Simulation summary

Fr2YInBr6 in No. 225 by r2SCAN+rVV10 → 4d-projected electron count per Y site in the occupied bands 1.7, 5s-projected electron count per In site in the occupied bands 1.9, band center ε_5s − E_VBM of occupied In states -2.35 eV, 5p-projected electron count per In site in the occupied bands 0.9, 4p-projected electron count per Br site in the occupied bands 5.5, band center ε_4p − E_VBM of occupied Br states -2.71 eV
BaZnSi3O8 in No. 2 by HSE06 → theoretical band gap 6.03 eV
ScMg3Pd2 in Pmc21 by r²SCAN → plasma frequency ωp 4.38 eV, rms band velocity at the Fermi level 5.00 ×10⁵ m/s, product of resistivity and mean free path 14.2 ×10⁻¹⁶ Ω m², ωp,min 3.91 eV, maximum plasma energy ħω_p 5.01 eV, ρλ product along the best axis 10.5 ×10⁻¹⁶ Ω m²
C26H22Ag2F14O4S2 in No. 2 by r2SCAN with spin–orbit coupling → spin splitting of the valence band 0.00 meV, valence-band linear Rashba/Dresselhaus spin-splitting coefficient 0.00 eV Å, CB spin splitting 0.00 meV, CB spin-splitting coefficient α 0.00 eV Å